r2SCAN+D3(BJ)-ATM predicts that Mg₃Pd [P6₃cm] has a mean density of states in a window of roughly ±0.4 eV centred on E_F of 0.408 states/eV per atom.

TM predicts that a Pt-on-Ni substitution in MnFePdNi [P3m1] (25% Pt doping) (remark: doubtful) has a mean density of states in a window of roughly ±0.4 eV centred on E_F of 1.049 states/eV per atom, a spin polarization near E_F of 0.55 %, a net spin magnetization integrated over the cell of 1.732 μB and a maximum atom-resolved spin moment of 2.138 μB.

DFT-PBEsol predicts that the neutral C interstitial in Ca₂AgAl₇ [P4mm] (40-atom host supercell) has a mean density of states in a window of roughly ±0.4 eV centred on E_F of 0.315 states/eV per atom.

HISS predicts that neutral antisite Cr on the Ti sublattice in TiCr₂Mn [F4̄3m] (32-atom host supercell) has a mean density of states in a window of roughly ±0.4 eV centred on E_F of 0.533 states/eV per atom.

optB88-vdW gives Ba3SrIn4P4 [I4mm] a mean density of states in a window of roughly ±0.4 eV centred on E_F of 0.323 states/eV per atom.

HSE12s predicts that Zr₂ZnN [R3̄m] has a mean density of states in a window of roughly ±0.4 eV centred on E_F of 0.369 states/eV per atom.

DFT (LDA) gives a neutral In vacancy (next to 1 Hg and 5 Te) in In4HgTe3 [P2/c] (32-atom cell) a mean density of states in a window of roughly ±0.4 eV centred on E_F of 0.389 states/eV per atom.

DFT-r2SCAN gives neutral antisite Au on the Pd sublattice (next to 2 Au and 10 Pd) in Pd₈Au [I4/mmm] (27-atom host supercell) a mean density of states in a window of roughly ±0.4 eV centred on E_F of 1.548 states/eV per atom.

DFT-HSE06 predicts that Nb7Ru [I4/mmm] has a mean density of states in a window of roughly ±0.4 eV centred on E_F of 0.730 states/eV per atom.

DFT-r2SCAN predicts that a Co-on-Ni substitution in Nb₃Ni [Pm3̄n] (1/8 substitution) has a mean density of states in a window of roughly ±0.4 eV centred on E_F of 1.066 states/eV per atom.

DFT-HSE06 predicts that CaPt₂O₄ [P4₂/mmc] has a mean density of states in a window of roughly ±0.4 eV centred on E_F of 0.443 states/eV per atom.

BEEF-vdW gives Hf substituting for Zr (9-fold site) in Zr2Ni2Si3 [P21/m] (1 in 8) a mean density of states in a window of roughly ±0.4 eV centred on E_F of 0.469 states/eV per atom.

DFT-r2SCAN predicts that a Ru-on-Rh substitution in Hf₂Ti₃Rh [R3̄m] (1/4 substitution) has a mean density of states in a window of roughly ±0.4 eV centred on E_F of 1.215 states/eV per atom.

DFT-r2SCAN predicts that Cr substituting for V in B2 VRu [Pm-3m] (1 in 16) has a mean density of states in a window of roughly ±0.4 eV centred on E_F of 0.963 states/eV per atom, a spin polarization near E_F of 56.37 %, a net spin magnetization integrated over the cell of 14.4 μB and a maximum atom-resolved spin moment of 3.143 μB.

DFT-HSE06 gives Nb3Te [Pm-3n] a mean density of states in a window of roughly ±0.4 eV centred on E_F of 0.435 states/eV per atom.

DFT-HSE06 gives a Zn-on-Au substitution in CaPd₂Au₄ [I4/mmm] (1/16 substitution) a mean density of states in a window of roughly ±0.4 eV centred on E_F of 0.239 states/eV per atom.